We ran r2SCAN+D3(BJ) on a sheet of rhombohedral Sb2Se3 (R-3m) (3 layers) and found that its energy of cleavage is 0.33 J/m^2.
When a nanosheet of GeSSe (P3m1) (2L) is calculated with DFT (LDA), the energy of cleavage is 0.19 J/m^2.